When Al_W–V_W defect complex in hexagonal Al5W (space group No. 182) is calculated with DFT (r2SCAN) (remark: this method missed its lab check on diffusion in compounds; its lowest form is Al vacancy plus 2 × Al on W's site; uses lower magnetic states in which it wasn't relaxed), the effective formation energy at 300 °C and exact stoichiometry is 3.16 eV. When a free pair of neutral tungsten and gold atoms (lowest-energy electronic state found) is calculated with scalar-relativistic r2SCAN, the ΔE from the lowest to the next-lowest electronic configuration found at R = 1.1 Å is 0.77 eV, the ΔE from the lowest to the next-lowest electronic configuration found at R = 1.2 Å is 0.55 eV, the ΔE from the lowest to the next-lowest electronic configuration found at R = 1.3 Å is 0.21 eV, the ΔE from the lowest to the next-lowest electronic configuration found at R = 1.4 Å is 0.02 eV, the ΔE from the lowest to the next-lowest electronic configuration found at R = 1.5 Å is 0.07 eV and the ΔE from the lowest to the next-lowest electronic configuration found at R = 1.6 Å is 0.28 eV.